First-principles data

Compound  Space group  System  Functional  Electron affinity (EA) [eV]
CsSnBi  P63mc  (11-20) surface, 9.2 Å film  LAK  2.9